First-principles data

According to HSE06, Sc3Pt2Ag3 in P-62m has an E_f of -0.80 eV/atom.
At the r²SCAN level, a neutral Ga self-interstitial (Ga_i) in Ba2GaAsO in P-1 (30-atom supercell, referenced to the pure elements) shows an energy of formation of 1.44 eV.
According to r2SCAN+D3(BJ), a neutral Li-site vacancy (V_Li) (6-fold site) in Li2CuRhO4 in P2/m (32-atom supercell, referenced to the pure elements) has an energy of formation of 3.78 eV.
At the optPBE-vdW level, MoWPt6Cu4 in I4/mmm shows a volume of 14.6 Å³ per atom.